compound & symmetry & case & functional & remark & result \\
\hline
rearranged, initially bare monoclinic HfO₂(001) surface at an adsorbed HBr coverage of 11.4 nm⁻² & - & 1.05 nm² supercell & HSE06//r2SCAN+rVV10 & a rebuilt layer, which a real surface needn't reach & shift of the vacuum level from the unmodified surface (against the potential deep in the slab) 0.39 eV \\
wurtzite GaN & P6₃mc & zinc-manganese pair (Zn_Ga–Mn_Ga), charge +1, spin 1, about Cs symmetry, nucleus: Ga with 4 N at 1.92 to 2.03 Å, 3.2 Å from the atom with the most spin, mean of 2 alike & PBEsol on HSE06 geometries & - & quadrupole coupling eQVzz/h of ⁶⁹Ga 24.4 MHz; net spin on the atom (in its Voronoi cell) 0.010 electrons \\
3-atom Zn cluster on Si(100)-(2×1):H with one H on each dimer atom & - & most stable structure located, not reacted with the substrate & r2SCAN+rVV10 & this method missed its lab check & binding energy per atom against isolated adatoms (positive if bound) 0.19 eV; energy to detach one atom as an isolated adatom 0.35 eV; energy per atom relative to the bulk metal 1.22 eV; binding energy per atom against free atoms (positive if bound) 0.47 eV \\
reaction Si2Cl6* → 2 SiCl3* on Si-terminated IrSi(011) (axes b < a < c) precovered with 5.1 F per nm² & - & supercell area of 1.57 nm² & harmonic transition-state theory on optB88-vdW//rev-vdW-DF2 & the same calculation in rev-vdW-DF2 missed its lab check on clean surfaces' barriers; only an estimate, as no saddle converged; may be too fast, as any rise to the separated fragments isn't counted & log10 of the forward rate constant in s⁻¹ (200 °C) -13.0; log10 of the forward rate constant in s⁻¹ (300 °C) -8.5; log10 of the forward rate constant in s⁻¹ (400 °C) -5.4; log10 of the reaction probability per collision from the gas (300 °C, if the layer doesn't block it) -19.6 \\
zincblende InP & - & phosphorus-nitrogen pair (P_In–N_P), minimum-energy configuration at every charge state & r2SCAN meta-GGA & the pair may not be bound & lowest principal value of the elastic dipole (positive if it expands the crystal) (charge +2, Fermi level at the valence band top) -15.0 eV; middle principal value of the elastic dipole (positive if it expands the crystal) (charge +2, Fermi level at the valence band top) -13.7 eV; highest principal value of the elastic dipole (positive if it expands the crystal) (charge +2, Fermi level at the valence band top) -7.0 eV \\
a-GaZnO (Ga:Zn = 1:1) & - & O atom (neighbours Ga at 1.82 Å (which has 4 O), Zn at 1.89 Å (3 O), Ga at 1.91 Å (4 O); 2.81 Å from the defect) at an O vacancy (charge 0; the missing O was bonded to 2 Ga and 1 Zn; nearest metals Zn at 1.4 Å, Ga at 1.7 Å, Ga at 3.0 Å, Ga at 3.1 Å and Ga at 3.4 Å), smeared by 1 eV, energy axis anchored to the peak position measured for ZnO & r2SCAN with half a core hole & such values missed their lab check; a learned potential made the glass & onset of the O K-edge absorption (where the cross-section reaches 0.25 Mb) 532.48 eV; centroid of the O K-edge absorption (over 528 to 548 eV) 539.27 eV; peak energy of the O K-edge absorption (the only peak) 538.8 eV \\
bare anatase TiO2(101) & - & C atom (bonded to H, 2 C and Co; one of 5 alike) of intact adsorbed CoCp(CO)2, coverage 0.86 per nm² & r2SCAN on r2SCAN+rVV10 geometries & - & Bader charge of C (ground state) -0.08 e; Bader charge of C (with the core hole, counting its charge) -1.22 e; adsorbate's gain of Bader electrons with the core hole (which overstates the charge transfer) 0.09; range of the initial-state C 1s shifts over the like atoms (highest less lowest) 0.29 eV \\
α-cristobalite SiO₂(101) slab with single (Q3) silanols at a coverage of 4.9 nm⁻² & - & intact adsorbed WCl5, adsorbate coverage of 0.61 per nm² & r2SCAN on r2SCAN+rVV10 geometries & - & shift of the vacuum level by the adsorbate (relative to the adsorbate-free surface) 0.35 eV \\
gaseous GeEtCl3 & - & name: trichloro(ethyl)germane & binary-encounter-Bethe (BEB) theory on G0W0 levels//ωB97X-D3(BJ) & not checked against measurements & total electron-impact ionization cross section at 12 eV 0.114 Å²; total electron-impact ionization cross section at 15 eV 2.24 Å²; total electron-impact ionization cross section at 20 eV 6.86 Å²; total electron-impact ionization cross section at 30 eV 13.2 Å²; total electron-impact ionization cross section at 50 eV 18.2 Å²; total electron-impact ionization cross section at 70 eV 18.9 Å² \\
amorphous In-Ga-Zn oxide (In:Ga:Zn = 3:1:1) & - & O atom (neighbours Ga at 1.83 Å (which has 4 O), Zn at 1.93 Å (4 O), In at 2.16 Å (5 O)), defect-free, quenched sample 6, 1 eV broadening, energy scale calibrated to ZnO's measured peak & r2SCAN with half a core hole & not checked against measurements; a learned potential made the glass & peak cross-section of the O K-edge absorption (1st of 2 peaks) 0.96 Mb; peak cross-section of the O K-edge absorption (2nd of 2 peaks) 1.17 Mb \\
cubic Y₂O₃ & - & fluorine replacing oxygen (F_O), M_tot = 1 μ_B at q = 0, M_tot = 0 μ_B at q = -1, metastable state at q = 0 & r2SCAN + one-dimensional multiphonon theory with HSE06 coupling & it has rearranged away from the named sites; such values missed their lab check badly, and real capture can be far faster & direct multiphonon capture cross-section at 300 K (electron capture at charge 0) 7.6e-14 cm² \\
clean (1̄11) face of ZrO₂ in the monoclinic phase & - & surface O atom (bonded to 2 Zr, and to Zn of the adsorbate; 0.1 Å above the adsorbate-free surface's top heavy atom; one of 2 alike) beside the adsorbed product of the step ZnEt* → Zn* + Et* (earlier: ZnEt2 dissociates at its bond to Et), adsorbate coverage of 0.75 per nm² & r2SCAN ΔSCF on r2SCAN+rVV10 geometries & its lab check passed, but had no case like this; the product may have lower forms & core-level O 1s binding energy (from the vacuum level of the adsorbate-free surface, calibrated to one measured line) 534.97 eV; core-level O 1s binding-energy shift (relative to the substrate's own line) -0.18 eV; initial-state part of the O 1s shift (relative to the substrate's own line) -0.28 eV; final-state (screening) part of the O 1s shift (relative to the substrate's own line) 0.10 eV \\
a-Ir₄₈Ta₁₂N₄₀ & - & liquid-quenched & DFT (PBEsol) & some light atoms bonded to each other; its elements have begun to separate, so it may depend on the cell's size; not fully relaxed; a learned potential made the glass & shortest distance from Ta to the nearest Ta 2.99 Å; shortest distance from Ta to the nearest N 1.86 Å; shortest distance from Ta to the nearest Ir 2.57 Å; shortest distance from N to the nearest N 1.11 Å; shortest distance from N to the nearest Ir 1.78 Å; shortest distance from Ir to the nearest Ir 2.47 Å \\
a-GaZnO (Ga:Zn = 2:1) & - & Ga atom (bonded to 4 O at 1.82 to 1.91 Å), pristine, quenched model 5 & r2SCAN meta-GGA & such values missed their lab check; a learned potential made the glass & quadrupole coupling C_Q of ⁷¹Ga 21.7 MHz; field-gradient asymmetry η 0.50 \\
bare GaAs(110) with an in-plane strain of −1.5% & - & reaction PH3(g) → PH2* + H* (dissociative adsorption; PH2 goes to the Ga atom and H to the As atom) at two bonded surface atoms (bare Ga and bare As), 1.31 nm² supercell & transition-state theory on r2SCAN+rVV10 & this method missed its lab check on barriers & log10 of the rate of crossing the barrier in s⁻¹ (from the gas at 1 Torr, per free site, 400 °C) -2.2; log10 of the rate of crossing the barrier in s⁻¹ (from the gas at 1 Torr, per free site, 550 °C) -1.3; log10 of the rate of crossing the barrier in s⁻¹ (from the gas at 1 Torr, per free site, 700 °C) -0.6; log10 of the rate constant of crossing the barrier in s⁻¹ (from the adsorbed state, 400 °C) 2.5; log10 of the rate constant of crossing the barrier in s⁻¹ (from the adsorbed state, 550 °C) 4.3; log10 of the rate constant of crossing the barrier in s⁻¹ (from the adsorbed state, 700 °C) 5.6 \\
reaction Ru(Me-amd)2(CO)2* → Ru(CH3NC(CH3)NCH2)(Me-amd)(CO)2* + H* on Ru(10-15) precovered with 5.9 Si per nm² & - & 1.69 nm² cell, Me-amd: N,N'-dimethylacetamidinate & RPBE//rev-vdW-DF2 & - & energy of the transition state relative to the gas-phase reactant 1.07 eV \\
Al(N(CH3)2)2Cl adsorbed on Al-terminated Ni2Al3(10-11) & - & - & RPBE//rev-vdW-DF2 & the same calculation in rev-vdW-DF2 missed its lab check on binding energies & harmonic free energy of adsorption at 10 Pa (200 °C) -0.30 eV; harmonic free energy of adsorption at 10 Pa (300 °C) 0.03 eV; harmonic free energy of adsorption at 10 Pa (400 °C) 0.35 eV \\
AlN (aluminum nitride) & F4̄3m & under uniaxial tension along [100], all other stress components relaxed & r2SCAN meta-GGA & this method missed its lab check; in r2SCAN an instability sets in before the peak & ideal tensile strength (first peak of the true stress) 98.5 GPa; ratio of the ideal strength to the Young's modulus 0.497 \\
monoclinic Ga₂O₃ & - & zinc-germanium pair (Zn_Ga–Ge_Ga), charge +1, spin 1/2, on the Ga site with 4 O at a mean 1.84 Å and the Ga site with 4 O at a mean 1.84 Å, about C1 symmetry, nucleus: Ga with 4 O at 1.82 to 1.87 Å, 3.23 Å from the atom with the most spin & r2SCAN on HSE06 geometries & - & net spin on the atom (in its Voronoi cell) -0.003 electrons \\
cleavage of iodine from surface-bound AlI₄, with AlI₃ and I both staying adsorbed, on Al₃Ti(110) terminated by aluminum & - & - & harmonic transition-state theory on RPBE//rev-vdW-DF2 & - & log10 of the backward rate constant in s⁻¹ (300 °C, per site at unit coverages) -0.4 \\
MoOCl₄/B₂H₆ thermal ALD process for Mo on Mo(110) & - & doses: 10 Pa for 2 s then 100 Pa for 10 s, with 5 s purges & a mean-field microkinetic model on r2SCAN+rVV10//rev-vdW-DF2 (worse than guessing on published processes) & this model missed its lab check; saturation is unsure, as dense layers rebuild the surface; no growth of Mo, with solid B favoured; that may be false, as this functional puts deposition too far uphill & net Mo growth per cycle (400 °C) 0.00 atoms/nm² \\
amorphous Al2SiO5 & - & reaction Si-O + H2 → Si-H + H-O of one molecule with one Si-O bond, at one 1.57 Å bond picked for a low transition state, with the attacked Si bonded to 4 O, and the leaving O to 1 Si and 1 Al at an angle of 121° to the bond & r2SCAN on r2SCAN+rVV10 geometries & barely checked against measurements; a learned potential made the glass; other bonds change too; probably about 0.2 eV too low, to judge by coupled cluster on molecules; the search is unsure in glasses with a metal; the attacked bond doesn't fully break & transition-state energy (relative to the free gas and the empty glass) 1.79 eV; activation barrier (from the molecule's lowest state beside the bond) 1.57 eV \\
an extra F atom in amorphous Ta50C25N25 & - & mean over cells, at the most stable site & r2SCAN meta-GGA & a most stable site has a host atom moved to another place, and a lower one may have been missed; a learned potential made the glass & distance from F to the nearest host atom 2.15 Å; coordination number of F 4 \\
reconstructed amorphous InGaZnO₄ with OH, plus 6.9 HF per nm² & - & recoil ejection of GaF2 from the surface, GaF₂ launched as a whole with 11.92 eV along the outward normal, its Ga having 2 bonds to surface O and lying 1.08 Å below the outermost atom, 1.16 nm² surface cell, T = 0 K, single trajectory & r2SCAN molecular dynamics & a learned potential made the glass & largest displacement in the slab (as the GaF2 comes clear) 1.05 Å \\